ωB97M-V//ωB97X-D3(BJ) gives the gas-phase dissociation ZrCl4(OMe2) → ZrCl4 + Me2O (remark: not checked against measurements) a bond dissociation energy (BDE) at 0 K of 0.77 eV.

r²SCAN+rVV10 predicts that (benzene)(1,3-cyclohexadiene)ruthenium adsorbed on amorphous TiO₂ with 4.1 OH per 100 Å² of surface (cell footprint 1.46 nm²) (remark: one patch of a glass that a learned potential made) has a Δμ per cell on adsorption (positive for positive end outward) of 0.27 e Å, a ZPE correction to E_ads of 0.04 eV and an entropy change upon adsorption within the harmonic approximation, T = 250 °C, p = 1 bar of -189 J/(mol K).

rev-vdW-DF2 gives cyclo[CH(O)CHCHCHCHCH] adsorbed on Ir(211) (remark: this method missed its lab check) a formation energy relative to H₂O(g), CH₄(g) and H₂(g) of 4.60 eV.

rev-vdW-DF2//r²SCAN+rVV10 predicts that the reaction [C4H10O3P]* + MoCl5 → Cl* + [C4H10O3P]MoCl4* at a full inhibitor layer of butylphosphonic acid (bound by BuPO3H2 → PC4H10O3* + ½ H2; 5.4 per nm²), less one molecule per cell, on bare Cu(111) surface (cell footprint 1.48 nm²) (remark: not checked against measurements; the reference layer relaxed to a lower form; the top may be a constrained point on the way into the layer) has a ΔE‡ relative to the separated reactants of 0.39 eV.